Calculated properties

An O atom (bonded to 4 Ga; 2.92 Å from the defect) at an O vacancy holding two H (charge +2; as one H on metal and a hydroxyl; the missing O was bonded to 2 Ga and 1 Zn; nearest metals Ga at 1.8 Å, Ga at 1.9 Å, Zn at 3.2 Å, Ga at 3.4 Å and Ga at 3.5 Å) in amorphous gallium-zinc oxide (2:1 Ga:Zn) was studied in LAK on r²SCAN geometries (remark: such values missed their lab check; a learned potential made the glass), where its C_Q (e²qQ/h) of ¹⁷O equals -1.54 MHz. Within rev-vdW-DF2//r²SCAN+rVV10, the reaction O-Mn(EtCp)* + H2O → O-Mn(OH)* + EtCpH (co-reactant's ligand exchange; following O-H* + Mn(EtCp)2 → O-Mn(EtCp)* + EtCpH; the grafted Mn is bonded to one O and one OH of the surface) on hydroxylated (101) surface of α-cristobalite SiO2, 4.9 OH nm⁻², all single silanols (1.63 nm² cell) (remark: r2SCAN+rVV10 missed its lab check on barriers) is found to have an E_a (relative to the adsorbed state) of 0.59 eV, a saddle-point energy relative to the separated reactants of -0.05 eV, a barrier for the back reaction of the adsorbed products of 0.57 eV and an E_a,overall incl. desorption (largest energy increase from any state to a later one) of 0.70 eV. Within HSE06 + one-dimensional multiphonon theory, Ru_Zn in wurtzite ZnO (net spin 0 μB at charge +2 and 1 μB at charge +1, in a metastable form at charge +1) (remark: a lower electronic state was found; such values missed their lab check badly, and real capture can be far faster) is found to have a hole-capture cross section of the +1 charge state at 300 K, direct multiphonon process of 1.3e-19 cm², a hole-capture cross section of the +1 charge state at 150 K, direct multiphonon process of 5.5e-21 cm², a hole-capture cross section of the +1 charge state at 450 K, direct multiphonon process of 7.6e-19 cm², a C_p (300 K, direct multiphonon capture, defect charge q = +1 before capture) of 1.2e-12 cm³/s and an apparent activation energy E_σ for hole capture at charge +1, from the cross-section near 300 K of 0.12 eV. Within DFT-r2SCAN, vacancy-mediated Re diffusion in TiSi2 (space group Cmcm, orthorhombic) (on Ti's site, paired with a vacancy of Ti, axes a < c < b) (remark: this method missed its lab check; an upper bound) is found to have an E_a for diffusion at constant c_v of 4.58 eV. The etch step HBr(g) → Br (on 1 Zr) + H (on 1 O) (HBr splitting its H-Br bond, starting over Zr and O) on monoclinic ZrO2(001) carrying 7.5 bridging OH groups per nm² (1.07 nm² cell) was studied in HSE06-D3(BJ)//r²SCAN+rVV10, where its calculated E_g of the thin slab before reaction, surface states included equals 5.52 eV, its energy of the highest occupied state of the initial slab, referenced to vacuum equals -7.86 eV, its E_LUMO (slab, before reaction, vs. vacuum) equals -2.35 eV and its calculated E_g of the thin slab with adsorbed products, surface states included equals 4.69 eV. Within LAK ΔSCF on r²SCAN geometries, a Zn atom (neighbours O at 1.89, 1.95, 2.09 and 2.14 Å; nearest metal Zn at 2.73 Å) in amorphous In-Ga-Zn-O (In:Ga:Zn = 1:1:4) (defect-free, quenched sample 5) (remark: not checked against measurements; a learned potential made the glass) is found to have a Zn 2p XPS binding energy shift vs. the mean over Zn atoms in the defect-free film of 0.32 eV. the reaction Mo(cyclo[C(CH2)CHCHCHCHCH])(PhMe)* → Mo(PhMe)* + cyclo[C(CH2)CHCHCHCHCH]* on Mo(110) precovered with 9.1 O per nm² (1.75 nm² cell) was studied in r²SCAN+rVV10//rev-vdW-DF2 (remark: the same calculation in rev-vdW-DF2 missed its lab check on clean surfaces' barriers; the saddle has no imaginary mode on a rigid slab; the saddle is mainly another motion than the bond's breaking), where its E_a from the adsorbed reactant equals 0.46 eV and its activation energy of the reverse reaction from the separately adsorbed products equals 1.27 eV. Within DFT-r2SCAN, a Ga atom (bonded to 4 O; 3.91 Å from the defect) at interstitial H (charge -1; as a hydroxyl; nearest metals Ga at 2.4 Å, Ga at 2.5 Å, Ga at 2.5 Å, Ga at 2.7 Å and Ga at 2.8 Å) in amorphous indium-gallium oxide (1:5 In:Ga) (remark: such values missed their lab check; a learned potential made the glass; metals trap two of the electrons, and in HSE06 such forms are almost never as stable as charge +1) is found to have a ⁷¹Ga C_Q of 27.2 MHz and an electric-field-gradient (EFG) asymmetry η of 0.51.